## ZrS2I2 (C2/m)
MACE-MPA-0+D3(BJ) (machine-learned potential) results
remark: without LO-TO splitting
maximum zone-center phonon frequency (no LO-TO splitting): 522 cm^-1

## Rb5H3Cl2 (C2/m)
PBEsol results
remark: without LO-TO splitting
maximum zone-center phonon frequency (no LO-TO splitting): 719 cm^-1

## Nb5W4Mo (P4/mmm)
PBEsol results
remark: without LO-TO splitting
maximum zone-center phonon frequency (no LO-TO splitting): 261 cm^-1

## CaAg2GeSi (I4mm)
SevenNet-l3i5 (machine-learned potential) results
remark: without LO-TO splitting
maximum zone-center phonon frequency (no LO-TO splitting): 378 cm^-1

## Mg2Rh2Al (P4/mbm)
PBEsol results
remark: without LO-TO splitting
maximum zone-center phonon frequency (no LO-TO splitting): 379 cm^-1

## Sn4S5 (I4/m)
PBEsol results
remark: without LO-TO splitting
maximum zone-center phonon frequency (no LO-TO splitting): 200 cm^-1

## YNi2Ga (R-3m)
MACE-MPA-0 (machine-learned potential) results
remark: without LO-TO splitting
maximum zone-center phonon frequency (no LO-TO splitting): 248 cm^-1

## Mo2SSe2Te (C2/m)
PET-MAD-S 1.6+D3(BJ) (machine-learned potential) results
remark: without LO-TO splitting
maximum zone-center phonon frequency (no LO-TO splitting): 384 cm^-1

## HfPtZn (Cmcm)
PBEsol results
remark: without LO-TO splitting
maximum zone-center phonon frequency (no LO-TO splitting): 226 cm^-1

## RhPt4 (R-3m)
PET-OMAD-S (machine-learned potential) results
remark: without LO-TO splitting
maximum zone-center phonon frequency (no LO-TO splitting): 212 cm^-1

## Ti2TaMo6 (C2/m)
PET-MAD-S 1.6 (machine-learned potential) results
remark: without LO-TO splitting
maximum zone-center phonon frequency (no LO-TO splitting): 241 cm^-1

## Ba3Sc2Bi4 (C2/m)
PET-OMat-S (machine-learned potential) results
remark: without LO-TO splitting
maximum zone-center phonon frequency (no LO-TO splitting): 228 cm^-1